First-principles data

Pt7Cu [Fm-3m] by r²SCAN => mean net atomic charge of Pt from Bader analysis -0.07 e, mean net atomic charge of Cu from Bader analysis 0.50 e
orthorhombic Sr₂PdPtSn₄ [Amm2, No. 38] by r²SCAN => mean net atomic charge of Sr from Bader analysis 1.37 e, mean net atomic charge of Pd from Bader analysis -0.98 e, mean net atomic charge of Pt from Bader analysis -1.42 e, mean net atomic charge of Sn from Bader analysis -0.09 e
tetragonal Pb₂HfO₆ [P4₂/mnm, No. 136] by r²SCAN => mean net atomic charge of Pb from Bader analysis 2.22 e, mean net atomic charge of Hf from Bader analysis 2.76 e, mean net atomic charge of O from Bader analysis -1.20 e
tetragonal V₂MoMn₃ [P4/mmm, No. 123] by r²SCAN => mean net atomic charge of V from Bader analysis 0.60 e, mean net atomic charge of Mo from Bader analysis -0.08 e, mean net atomic charge of Mn from Bader analysis -0.38 e
monoclinic La₄SiTe₂Se [P2/m, No. 10] by r²SCAN+rVV10 => mean net atomic charge of La from Bader analysis 1.54 e, mean net atomic charge of Si from Bader analysis -1.97 e, mean net atomic charge of Te from Bader analysis -1.36 e, mean net atomic charge of Se from Bader analysis -1.48 e
triclinic Ba₂Cu₂F₇ [P-1, No. 2] by r²SCAN+U => mean net atomic charge of Ba from Bader analysis 1.73 e, mean net atomic charge of Cu from Bader analysis 1.08 e, mean net atomic charge of F from Bader analysis -0.80 e
cubic HoPdBi [F-43m, No. 216] by r²SCAN => mean net atomic charge of Ho from Bader analysis 1.63 e, mean net atomic charge of Pd from Bader analysis -1.07 e, mean net atomic charge of Bi from Bader analysis -0.57 e
orthorhombic CaZnBr₄ [Cmcm, No. 63] by r²SCAN+rVV10 => mean net atomic charge of Ca from Bader analysis 1.57 e, mean net atomic charge of Zn from Bader analysis 1.05 e, mean net atomic charge of Br from Bader analysis -0.65 e
triclinic TlGaSi₃O₈ [P-1, No. 2] by r²SCAN => mean net atomic charge of Tl from Bader analysis 0.85 e, mean net atomic charge of Ga from Bader analysis 2.03 e, mean net atomic charge of Si from Bader analysis 3.35 e, mean net atomic charge of O from Bader analysis -1.62 e
CaRhAs2 [Pnma] by r²SCAN => mean net atomic charge of Ca from Bader analysis 1.41 e, mean net atomic charge of Rh from Bader analysis -0.33 e, mean net atomic charge of As from Bader analysis -0.54 e
Au4In3Sn3 [P3m1] by r²SCAN => mean net atomic charge of Au from Bader analysis -0.90 e, mean net atomic charge of In from Bader analysis 0.63 e, mean net atomic charge of Sn from Bader analysis 0.57 e
triclinic KTl₂TiBr₆ [P-1, No. 2] by r²SCAN+U+rVV10 => mean net atomic charge of K from Bader analysis 0.84 e, mean net atomic charge of Tl from Bader analysis 0.72 e, mean net atomic charge of Ti from Bader analysis 1.82 e, mean net atomic charge of Br from Bader analysis -0.68 e
monoclinic AlPSe [P2₁/m, No. 11] by r²SCAN+rVV10 => mean net atomic charge of Al from Bader analysis 2.19 e, mean net atomic charge of P from Bader analysis -0.68 e, mean net atomic charge of Se from Bader analysis -1.50 e
rhombohedral Tl₂Zr₃OF₁₂ [R-3m, No. 166] by r²SCAN => mean net atomic charge of Tl from Bader analysis 0.93 e, mean net atomic charge of Zr from Bader analysis 2.87 e, mean net atomic charge of O from Bader analysis -1.27 e, mean net atomic charge of F from Bader analysis -0.77 e
rhombohedral Au₃InGa₇ [R-3c, No. 167] by r²SCAN => mean net atomic charge of Au from Bader analysis -0.99 e, mean net atomic charge of In from Bader analysis 0.49 e, mean net atomic charge of Ga from Bader analysis 0.35 e
Sc3RhAg [Cmcm] by r²SCAN => mean net atomic charge of Sc from Bader analysis 1.26 e, mean net atomic charge of Rh from Bader analysis -2.13 e, mean net atomic charge of Ag from Bader analysis -1.48 e
monoclinic Ba₆Au₂HI₃ [C2/m, No. 12] by r²SCAN+rVV10 => mean net atomic charge of Ba from Bader analysis 1.20 e, mean net atomic charge of Au from Bader analysis -1.87 e, mean net atomic charge of H from Bader analysis -0.84 e, mean net atomic charge of I from Bader analysis -0.88 e
orthorhombic Ba₂SrBi₆Ta₆O₂₇ [Immm, No. 71] by r²SCAN => mean net atomic charge of Ba from Bader analysis 1.57 e, mean net atomic charge of Sr from Bader analysis 1.64 e, mean net atomic charge of Bi from Bader analysis 1.99 e, mean net atomic charge of Ta from Bader analysis 3.01 e, mean net atomic charge of O from Bader analysis -1.29 e
orthorhombic CaScSi₂ [Amm2, No. 38] by r²SCAN => mean net atomic charge of Ca from Bader analysis 1.29 e, mean net atomic charge of Sc from Bader analysis 1.46 e, mean net atomic charge of Si from Bader analysis -1.38 e
trigonal Sr₃Al₂TiO₈ [P-3m1, No. 164] by r²SCAN => mean net atomic charge of Sr from Bader analysis 1.62 e, mean net atomic charge of Al from Bader analysis 2.54 e, mean net atomic charge of Ti from Bader analysis 2.37 e, mean net atomic charge of O from Bader analysis -1.54 e
Mg2Si2AsP3 [C2] by r²SCAN => mean net atomic charge of Mg from Bader analysis 1.62 e, mean net atomic charge of Si from Bader analysis 1.97 e, mean net atomic charge of As from Bader analysis -1.56 e, mean net atomic charge of P from Bader analysis -1.87 e
LuZn3P3 [P63/mmc] by r²SCAN => mean net atomic charge of Lu from Bader analysis 1.84 e, mean net atomic charge of Zn from Bader analysis 0.67 e, mean net atomic charge of P from Bader analysis -1.29 e
monoclinic SrPtBr₆ [C2/c, No. 15] by r²SCAN+rVV10 => mean net atomic charge of Sr from Bader analysis 1.62 e, mean net atomic charge of Pt from Bader analysis 0.65 e, mean net atomic charge of Br from Bader analysis -0.38 e
La3Sb2S [Fddd] by r²SCAN+rVV10 => mean net atomic charge of La from Bader analysis 1.59 e, mean net atomic charge of Sb from Bader analysis -1.64 e, mean net atomic charge of S from Bader analysis -1.49 e